{"compound": "an O vacancy near the interface of SiO2 on Si(001) (model 3)", "system": "0.3 Å into the Si from interface 1", "method": "TASK", "remark": "one site in one model; shallow levels aren't counted", "Fermi-level-independent charge state within the band gap of Si [e]": 0.00}